| Crystal | System | Method | Remark | Stable charge q for EV ≤ EF ≤ EC of Si [e] |
|---|---|---|---|---|
| regular Si-Si bonding site near the interface of Si(001) with SiO2 | 0.2 Å from interface 2 on the amorphous SiO2 side | TASK | one site in one model; shallow levels aren't counted | 0.00 |